Computed values

| Crystal | Space group | System | Theory | Remark | Result |
|---|---|---|---|---|---|
| HfZr2TiSe8 | P2/m | (100)-plane biaxial strain: +1%, cell clamped out of plane | GFN1-xTB (tight binding) | - | calculated band gap 0.00 eV |
| VReS2Te2 | P-6m2 | (0001)-plane biaxial strain: +3%, cell clamped out of plane | LDA | - | density of states within about 0.2 eV of the Fermi level 0.718 states/eV per atom |
| CuC2N2S2 | - | two-dimensional structure | r2SCAN+SOC | - | work function 5.63 eV |
| BaH2GeO4 | I-42d | on the lattice of SrH2GeO4 | vdW-DF-cx | doubtful | hole mass (harmonic mean over directions) 3.562 m_e |
| RbCuAlN2 | P-4m2 | +1% isotropic strain within the (001) plane | AM05 | - | net magnetic moment 0.07 μB/atom |
| Ni4AgCuSn2 | P4/mmm | - | PET-OMat-S (machine-learned potential) | - | bulk modulus 141 GPa |
| Sc2InAlN4 | Pmmm | -1.5% isotropic strain within the (001) plane | GGA-PBE | - | mean electron effective mass 0.27 m_e |
| PtOS | P4/nmm | - | r2SCAN+D3(BJ)-ATM+SOC | - | density of states within about 0.2 eV of the Fermi level 0.457 states/eV per atom |
| GaNbC2 | P63mc | - | GGA-PBEsol | - | formation energy 0.32 eV/atom |
| GeSiN2O | Cm | - | GGA-PBEsol | - | calculated smallest direct gap 3.401 eV |
| Sn2HfTiO6 | Fm-3m | - | r²SCAN | - | volume 12.9 Å³/atom |
| YLuSi2O7 | C2 | - | RPBE | - | mean electron effective mass 0.52 m_e |